## WTi3CN (Amm2)
DFT-HSE06 results
ΔH$_f$: -0.87 eV atom⁻¹

## orthorhombic In$_2$Al$_2$N$_3$P (Pmm2, No. 25)
TM results
calculated E$_{gap}$: 0.00 eV

## MnRh (Pm-3m), +0.8% biaxial strain in the (110) plane
DFT-HSE06 results
lowest zone-center optical phonon frequency (negative if imaginary): 207.9 cm^-1

## hexagonal SrAu$_2$Al$_3$ (P6/mmm, No. 191)
PET-OMAD-S (machine-learned potential) results
lowest zone-center optical phonon frequency (negative if imaginary): 77.18 cm^-1